Computed values

Q: What does DFT (r2SCAN) give for Ca$_4$BiO(BO$_3$)$_3$ (Cm)?
A: The weight fraction released as O$_2$ in the first step is 2.6 %.

Q: What does DFT (r2SCAN) give for Pd$_2$AuZn (P4/mmm)?
A: The total magnetic moment per atom is 0.00 μ_B/atom.

Q: What does HSE06+D3 give for KSbS$_2$ (Pna2$_1$)?
A: The atomic volume is 27.3 Å³/atom.

Q: What does DFT (PBE) give for MnO2 (P-3m1)?
A: The total magnetic moment per atom is 0.00 μ_B/atom.

Task: estimate the DFT (PBE) result for RbPrTe2 (R-3m).
Answer: atomic volume 40.7 Å³/atom

Task: estimate the r2SCAN+rVV10 result for Na$_2$ZnSiS$_4$ (Pmn2$_1$).
Answer: ρ$_{calc}$ 2.49 g/cm3 and E$_{coh}$ 3.71 eV per atom

Q: What does HSE06+D3 give for CaZn$_2$BiSb (P3m1)?
A: The calculated direct band gap is 0.19 eV, the ρ$_{calc}$ is 6.67 g/cm3 and the decomposition energy ΔE$_d$ (compound minus competing phases) is 23 meV/atom.

Q: What does DFT (r2SCAN) give for RbIrO2 (R-3m)?
A: The calculated band gap is 2.07 eV.

Q: What does r2SCAN+rVV10 give for YAcF$_6$ (P2$_1$/m)?
A: The bulk elastic modulus is 105 GPa.

Task: estimate the DFT (PBE) result for Co$_3$Rh$_4$Ga (Im$\bar{3}$m).
Answer: total magnetic moment per atom 1.16 μ_B/atom

Q: What does DFT (r2SCAN) give for GdThGe$_4$ (P6/mmm)?
A: The total magnetic moment per atom is 0.00 μ_B/atom.

Task: estimate the r2SCAN+rVV10 result for Pb$_2$MgF$_6$ (P$\bar{3}$).
Answer: ρ$_{calc}$ 7.73 g/cm3, decomposition energy ΔE$_d$ (compound minus competing phases) 36 meV/atom and E$_{coh}$ 4.47 eV per atom

Q: What does r2SCAN+rVV10 give for Cu2ZnSiSe4 (Pmn21)?
A: The atomic volume is 20.8 Å³/atom.

Task: estimate the r2SCAN+U result for Fe$_2$ScF$_9$ (P$\bar{3}$m1).
Answer: current spin polarization P (maximized over direction) 0.0 %, largest altermagnetic band splitting 0.00 eV and mean altermagnetic band splitting 0.000 eV

Q: What does r2SCAN+U give for GdCrO$_3$ (Cmcm)?
A: The total magnetic moment per atom is 0.80 μ_B/atom.

Q: What does DFT (r2SCAN) give for CsB$_3$H$_8$ (Cmcm)?
A: The total magnetic moment per atom is 0.00 μ_B/atom.

Task: estimate the isotropic Eliashberg theory in PBEsol result for ThAuSi (P$\bar{6}$m2).
Answer: T$_c$ (isotropic Migdal–Eliashberg) 7.7 K

Task: estimate the r2SCAN+rVV10 result for LuOF (R$\bar{3}$m).
Answer: atomic volume 13.4 Å³/atom

Task: estimate the Slack's formula on r2SCAN+rVV10's elastic constants result for CsZnAs (P6$_3$/mmc).
Answer: Slack-model lattice thermal conductivity κ$_L$ at 300 K 5.9 W m-1 K-1

Task: estimate the r2SCAN+U result for FeNb$_2$O$_6$ (P4$_2$/mnm).
Answer: ρ$_{calc}$ 5.36 g/cm3

Task: estimate the PBE linear response, Monte Carlo result for K$_2$CoPdF$_6$ (P4/m) (transition: Néel).
Answer: antiferromagnetic ordering temperature T_N from linear-response exchange parameters 508 K

Task: estimate the DFT (r2SCAN) result for CsAuO2 (I-42d).
Answer: total magnetic moment per atom 0.00 μ_B/atom

Q: What does r2SCAN+rVV10 give for KCr$_3$O$_8$ (C2/m)?
A: The bulk elastic modulus is 38 GPa.

Task: estimate the DFT (r2SCAN) result for YMgZn (P$\bar{6}$2m).
Answer: ρ$_{calc}$ 4.37 g/cm3, decomposition energy ΔE$_d$ (compound minus competing phases) -35 meV/atom, E$_{coh}$ 2.75 eV per atom and DOS at the Fermi level 0.71 per eV per atom